B2GP-PLYP-D3(BJ)//ωB97X-D3(BJ) run on gaseous ZrFCl, name: chlorofluorozirconium (remark: the singlet is spin-contaminated, so the true gap is probably about twice this) finished: electronic energy difference (singlet minus triplet) = 0.16 eV
HSE06-D3(BJ)//r2SCAN+rVV10 with a ωB97M-V cluster correction run on SiO2 (amorphous, OH surface density 4.1/nm²), etch step (*O)SiF3 + H2(g) → *OH + SiHF3(g) (H2 breaking the last Si-O back bond; once the site has reacted with 2 HF), initial d(Si-F) = 1.56, 1.57, 1.57 Å and d(Si-O) = 1.60 Å at the reacting Si, 1.60 Å bond broken, cell area 1.45 nm² (remark: not checked against measurements; one patch of a glass that a learned potential made; one site of one small amorphous model; the surface is metastable, as it has a lower form) finished: E_ads = E(surface + reactant) − E(surface) − E(reactant) = -0.09 eV, reaction energy ΔE_r (free reactants → free products) = 1.27 eV, relative energy of the adsorbed product state (separated reactants = 0) = 0.81 eV
r2SCAN run on low-density a-InGaZnO4 (ρ = 5.53 g/cm³), Ga atom (bonded to 4 O; 3.88 Å from the defect) at an O vacancy holding two H (charge +2; as one H on metal and a hydroxyl; the missing O was bonded to 1 In and 2 Ga; nearest metals Ga at 1.7 Å, In at 2.2 Å, Ga at 2.5 Å, Zn at 3.0 Å and Ga at 3.5 Å) (remark: such values missed their lab check; a learned potential made the glass) finished: C_Q (e²qQ/h) of ⁷¹Ga = -10.3 MHz, electric-field-gradient (EFG) asymmetry η = 0.53
rev-vdW-DF2 run on O on Se's site in free-standing monolayer 2H-WSe2 (remark: a lower bound, as the guest's own compounds aren't counted; not checked against measurements) finished: E_f (q = 0, W-rich, μ_O from O2 gas) = -2.58 eV, E_f (q = 0, Se-rich, μ_O from O2 gas) = -1.84 eV
ωB97M-V//ωB97X-D3(BJ) run on gas-phase ligand exchange Rh(C2H4)2Cp + AlH3 → RhH(C2H4)2 + AlH2Cp (remark: not checked against measurements) finished: enthalpy change at 298 K from the separated reactants to the singlet activated complex of step 1 of 2 = 17.9 kJ/mol
HISS run on diamond cubic Si (Fd-3m), interstitial Zr, net spin 3 μB at charge +1 and 2 μB at charge 0 (remark: the spin is unsure; from an extrapolated curve; such barriers missed their lab check, and real ones can be far lower) finished: ΔE_b for electron capture, q = +1 (classical, from potential energy curves along the configuration coordinate) = 0.19 eV
PBEsol ΔSCF on r2SCAN+rVV10 geometries run on clean α-Al2O3(0001) surface, surface O atom (bonded to 5 Al; 2.2 Å below the adsorbate-free surface's top heavy atom; one of 3 alike) beside reacted SiH3Cl (split into SiH3 (on O) and Cl (on Al)), adsorbed at an areal density of 0.73/nm² (remark: its lab check passed, but had no case like this; other products may be lower) finished: O 1s binding energy (referenced to the vacuum level of the adsorbate-free surface, calibrated to one measured line) = 535.97 eV, O 1s core-level shift with respect to the substrate line = 0.50 eV
r2SCAN run on Mo (Im-3m), Nb on a lattice site (Nb_{Mo}) (remark: not checked against measurements) finished: impurity formation energy of Nb with μ_Nb = E_bulk(Nb) = -0.40 eV
transition-state theory on optB88-vdW//r2SCAN+rVV10 run on m-ZrO2(-111) hydroxylated with 4.5 bridging OH nm⁻², reaction O-H* + Ru(EtCp)2 → O-Ru(EtCp)* + EtCpH (Ru(EtCp)2 = bis(ethylcyclopentadienyl)ruthenium) at a full inhibitor layer of acetylacetone (enol) (bound by Hacac + OH* → C5H7O2* + H2O; 3.0 per nm²), less one molecule per cell,, in-plane cell area 1.33 nm², pressure of the gas 10 Pa (remark: not checked against measurements; no saddle was found; the products lie above the transition state; the reference layer relaxed to a lower form; with estimated vibrations) finished: log10 of the net rate per site in s⁻¹ at 150 °C, ignoring competing reactions = -11.4, log10 of the net rate per site in s⁻¹ at 250 °C, ignoring competing reactions = -9.5, log10 of the net rate per site in s⁻¹ at 350 °C, ignoring competing reactions = -8.3
detailed balance with unit sticking on r2SCAN+rVV10//rev-vdW-DF2 run on TaCl3 on N-terminated ε-TaN(10-11) (remark: the same calculation in rev-vdW-DF2 missed its lab check on binding energies) finished: log10(k_des/s⁻¹) at 200 °C = -44.3, log10(k_des/s⁻¹) at 300 °C = -33.6, log10(k_des/s⁻¹) at 400 °C = -26.1
B2GP-PLYP-D3(BJ)//ωB97X-D3(BJ) run on gas-phase dissociation GaEt2Cl → GaEtCl + C2H5 (remark: not checked against measurements) finished: bond dissociation energy (BDE) at 0 K = 2.91 eV
r2SCAN ΔSCF on HSE06 geometries run on orthorhombic Hf0.5Zr0.5O2(100) on amorphous SiO2, Zr atom (bonded to 7 O at 2.09 to 2.64 Å and 1 H at 2.15 Å; bonded to the added H; 3.6 Å into the orthorhombic Hf0.5Zr0.5O2 from the interface) at interstitial H (charge -1; 4.1 Å into the orthorhombic Hf0.5Zr0.5O2 from the interface) in a stack (remark: atoms' shifts narrowly missed their lab check; one small model of the interface; the alloy is an ordered stand-in) finished: Zr 3d BE shift vs. the same atom without the defect = -0.17 eV
PBEsol on r2SCAN+rVV10 geometries run on unsupported (010) nanosheet comprising 6 cationic layers of m-HfO2 (P21/c), after replacement of 1 O with 1 NH per 26 Å² on each of the two surfaces (remark: not checked against measurements) finished: surface energy σ (mean of both faces, relative to the crystal and free NH3 and H2O at 0 K) = 2.10 J m⁻², excess energy over the bulk monoclinic (P21/c) polymorph and free NH3 and H2O molecules at 0 K = 576.5 meV per cation, formation energy per NH replacing one O of the pristine slab, using NH3 and producing H2O (negative if favorable) = 1.028 eV
r2SCAN on r2SCAN+rVV10 geometries run on a free-standing (011) film of 8 cation layers cut from polar orthorhombic (Pca21) Hf0.5Zr0.5O2, polar axis c, Hf and Zr in alternate planes, 1×2 cell, with 1 × (F⁻ added on the positive face and O replaced by F on the negative face) per 75 Å² cell (remark: not checked against measurements; includes the effect of the field from its faces' net charge) finished: area-normalized excess energy ΔE/2A (average of both faces, relative to the crystal and free HF and H2O at 0 K) = 1.289 J m⁻², excess energy over the bulk monoclinic (P21/c) polymorph and free HF and H2O molecules at 0 K = 431.5 meV per cation
PBE0-D3(BJ) run on gas-phase reaction SiEt4 + HF → SiEt3F + C2H6 finished: magnitude of the imaginary vibrational frequency at the first-order saddle point = 763 cm^-1, internuclear distance of the partially broken F-H bond in the activated complex = 1.266 Å, internuclear distance of the partially broken Si-C bond in the activated complex = 2.213 Å, TS C-H bond distance (bond being made) = 1.271 Å, TS Si-F bond distance (bond being made) = 2.099 Å
ωB97M-V//ωB97X-D3(BJ) run on gaseous MoHF3, name: trifluorohydridomolybdenum finished: E(cation, optimized) − E(cation, neutral geometry) = -0.44 eV, ΔE_relax (anion, neutral geometry → anion geometry) = -0.84 eV
PBEsol ΔSCF on r2SCAN+rVV10 geometries run on a-Si3N4 with 4.3 NH2 sites and 4.3 NH sites per nm² of surface, F atom (in C4F5; bonded to C; F-C 1.37 Å; one of 3 alike) of reacted hexafluorobutadiene (split into C4F5 (on N) and F (on Si)), adsorbed at an areal density of 0.86/nm² (remark: not checked against measurements; one small patch, and a learned potential made the glass; the surface is metastable, as it has a lower form; other products may be lower; less sure, as electrons probably drifted into a level that the hole pulls down) finished: F 1s BE relative to that of F bound to C in C4F6 vapor (1.35 Å from the adjacent heavy atom) = -2.75 eV
rev-vdW-DF2 run on cyclo[CH(O)CH2CH2CHCHCH]_ads → cyclo[CCH(O)CH2CH2CHCH]_ads + H_ads at the ruthenium (10-11) surface (remark: this method missed its lab check) finished: activation barrier relative to the adsorbed reactant = 0.32 eV
ωB97M-V//ωB97X-D3(BJ) run on gas-phase abstraction Rh(C2H4)2(acac) + CH3 → Rh(CH3C(O)CHC(CH2)O)(C2H4)2 + CH4, acac: acetylacetonate finished: Eckart tunneling correction factor for the highest transition state at 100 °C = 7.6, Eckart tunneling correction factor for the highest transition state at 200 °C = 3.3, Eckart tunneling correction factor for the highest transition state at 300 °C = 2.2, Eckart tunneling correction factor for the highest transition state at 400 °C = 1.8
vdW-DF2 run on (benzene)(1,3-cyclohexadiene)ruthenium adsorbed on TiN(111), with a full layer of O in the places of the next N, molecular adsorption, coverage 1.08 nm⁻² (remark: not checked against measurements; an idealized termination; a bond of the surface opens) finished: adsorbate binding energy E_b (more negative = stronger binding) = -1.25 eV
TASK on r2SCAN+rVV10 geometries run on shorted capacitor of wurtzite Al0.67Sc0.33N (0001) on Ti-ended TiN(111) and under Al(111), 8 cation planes thick, ordered alloy with zigzag chains of the rarer cation, rock-salt TiN and fcc Al strained to fit the film, abrupt single-domain model, polarized away from the top interface (remark: the same calculation in HSE06 missed its lab check; the bottom electrode is strained by up to 5.6%; an electrode reconstructed) finished: conduction-band offset from the electrode Fermi level (P away from the interface) = 1.46 eV, φ_Bn at the interface where P points from the film into the electrode = 2.17 eV, p-type SBH (polarization away from the interface) = 2.63 eV, p-type Schottky barrier with polarisation pointing towards the interface = 1.92 eV
r2SCAN+rVV10 run on BuNH2 adsorbed on bare Cu(111), molecular adsorption, coverage 1.14 nm⁻² finished: shortest adsorbate–surface N–Cu distance = 2.10 Å, largest change in C–N bond distance upon adsorption = 0.022 Å, largest change in d(C–C) from the free to the adsorbed molecule = -0.013 Å, largest change in C–H bond distance upon adsorption = 0.010 Å
RPBE on r2SCAN+rVV10 geometries run on Au/1H-MoTe2 monolayer with one upper-face Te monovacancy (one Au atom, no substrate) (remark: the same calculation in r2SCAN+rVV10 missed its lab check) finished: binding energy at the global-minimum site with respect to the free atom, positive if bound = 2.53 eV, E_TS − E_free atom for penetration through the sheet = 1.13 eV, ΔE_min (ref. adatom on pristine sheet) = -1.89 eV, transition-state energy of through-layer migration, adatom on the pristine layer as reference = 1.77 eV
LDA run on superlattice of alternating (110) layers of perovskite SrTiO3 and SrHfO3, layer thicknesses of 1 and 1 cation planes, no external stress, P21 phase, pseudocubic a ≤ b (remark: not checked against measurements; the cell is polar, so this may be a frozen ferroelectric's response; omits the quantum motion that keeps real SrTiO3 non-polar) finished: ionic dipole moment per unit volume from formal charges = 14.1 μC/cm2
r2SCAN run on rhombohedral LaAlO3 (R-3c), Cu migration by the interstitial mechanism, path: the lowest for long-range travel, charge +1 (remark: rough, as the host's stress is far from linear; a rival form or path lies close; an unconfirmed saddle; not checked against measurements) finished: lowest eigenvalue of the saddle-point elastic dipole tensor relative to the orientation-averaged ground state (positive for lattice expansion) = -1.5 eV, middle principal value of the elastic dipole difference between the transition state and the orientational average of the ground state, positive for expansion = 4.3 eV, highest principal value of the activation elastic dipole tensor (saddle point minus orientation-averaged ground state, positive for expansion) = 11.6 eV
r2SCAN-D4//ωB97X-D3(BJ) run on gas-phase DEA reaction ZrCl4(PH3) + e⁻ → ZrCl3(PH3)⁻ + Cl (remark: not checked against measurements) finished: thermochemical reaction threshold ΔE(0 K) = 3.22 eV
r2SCAN run on CoSi2 (Fm-3m), Ag on Co's site finished: q_Bader(Ag) = -0.95 e, Ag site moment, m(Ag) = 0.0 μ_B, V_rel = 11.7 Å3, closest Ag-Si contact = 2.50 Å
r2SCAN-D4//PBE0-D3(BJ) run on gas-phase reaction Bi(vinyl)3 → BiH(vinyl)2 + C2H2 (remark: not checked against measurements) finished: enthalpy of reaction at 298 K = 163.1 kJ/mol
transition-state theory on rev-vdW-DF2//r2SCAN+rVV10 run on (2×1)-O/W(110) with 1/2 ML of O at 3-fold sites, aniline adsorbed, in-plane cell area 1.13 nm², pressure of the gas 10 Pa (remark: not checked against measurements) finished: log10 θ_mol,eq (fractional, non-reactive) at 250 °C = -3.5
r2SCAN run on amorphous 1:1:2 indium-gallium-zinc oxide, 10 O atoms (those within 4 Å of the defect) at an O vacancy (charge +2; the missing O was bonded to 1 Ga and 2 Zn; nearest metals Zn at 2.4 Å, Zn at 2.5 Å, Ga at 3.0 Å, Zn at 3.6 Å and Zn at 3.6 Å) (remark: not checked against measurements; a learned potential made the glass; without the cell's charged background, about 0.2 eV higher per unit of positive charge) finished: mean O 1s ΔBE (initial state, same atoms, defective minus defect-free) = 0.27 eV
r2SCAN run on tin-doped Hf0.5Zr0.5O2 in the polar Pca2_1 phase, Sn on 6.25% of cation sites, film orientation (001), biaxial strain 0%, alloy model: one Hf15Zr15Sn2O64 SQS, domain state: single, tensor axes: 1 = long axis, 3 = P direction from the fluorite reference (remark: not checked against measurements) finished: elastic stiffness constant C11 = 312 GPa, elastic stiffness constant C22 = 391 GPa, elastic stiffness constant C33 = 381 GPa, elastic stiffness constant C23 = 120 GPa, elastic stiffness constant C13 = 77 GPa, elastic stiffness constant C12 = 118 GPa
r2SCAN run on GaN (P6_3mc), wurtzite phase, under uniaxial compressive stress in the [10-10] direction finished: transverse strain ε_[-12-10] under an applied compressive strain of 12% = 5.9 %, transverse strain ε_[-12-10] under an applied compressive strain of 14% = 7.4 %, transverse strain ε_[-12-10] under an applied compressive strain of 16% = 9.2 %, transverse strain ε_[-12-10] under an applied compressive strain of 17% = 10.2 %